Calculated properties

## Si on Ga's site with added H near the interface of amorphous Al2O3 on β-Ga2O3(-201), 2.3 Å from interface 1 on the β-Ga$_{2}$O$_{3}$ side
HSE results
remark: one site in one model; its depth differs with its charge; not checked against measurements
passivation reaction energy (negative if exothermic) exchanging atoms with H2 molecules (Fermi level at mid-gap of β-Ga2O3): -0.99 eV